Computed values

Calculations on BaSrO4 in I422 with MACE-MPA-0 (machine-learned potential) yield a formation energy of -1.86 eV per atom.